- Li2ZnCl4 (dilithium tetrachlorozincate) (space group Pnma, #62): r²SCAN ΔHf -1.77 eV per atom
- Sr4Al2O8 (space group P1, #1): r²SCAN ΔHf -2.87 eV per atom
- Fe3Pt4Ga (space group P4/mmm): r²SCAN ΔHf -0.41 eV per atom
- TiGaOF5 (space group P1, #1): r²SCAN ΔHf -3.22 eV per atom
- Zr3N (space group R-3c, #167): r²SCAN ΔHf -1.03 eV per atom
- Ta2ZrC3 (space group P-3m1, #164): PBEsol ΔHf -0.79 eV per atom
- Ti2AlO5 (space group Cmc21, #36): r2SCANh ΔHf -3.29 eV per atom
- CoGe2 (cobalt digermanide) (space group Cmce, #64): PBEsol ΔHf -0.24 eV per atom
- Zn(IO3)2·H2O (space group P21/c): r2SCAN0 ΔHf -0.66 eV per atom
- ordered PbSe0.5S0.5 (space group R-3m, #166): r2SCANh ΔHf -0.67 eV per atom
- Pb4AuPd (space group I422, #97): r²SCAN ΔHf -0.14 eV per atom
- Hg4CdSe5 (space group I-4m2): r2SCAN+rVV10 ΔHf -0.33 eV per atom